Computed values

## C14H11Cl3N4O2 (P-1, triclinic)
r²SCAN+rVV10 results
enthalpy of formation: -0.18 eV/atom

## C7H7Cl2CuNO (P-1)
r²SCAN+rVV10 shifted to the HSE06 gap results
n (λ = 589 nm, E at 33° to b): 1.65
refractive index at 589 nm in a direction 51° from the a axis: 1.94
refractive index at 589 nm at 14° to the c axis: 2.00

## intermetallic ScNi2Zn3 (P6/mmm, hexagonal)
DFT-r2SCAN results
energy width ΔE of the hyperbolic window: 0.00 eV
absorptive part ε_2 of the interband dielectric function averaged from 800 to 2500 nm: 23

## lanthanum bismuth bromide La7BiBr12 (R-3m, rhombohedral)
r²SCAN+rVV10 results
reflectivity for light of wavelength 450 nm: 27 %
reflectivity for light of wavelength 550 nm: 15 %
reflectivity for light of wavelength 633 nm: 14 %
reflectivity for light of wavelength 650 nm: 15 %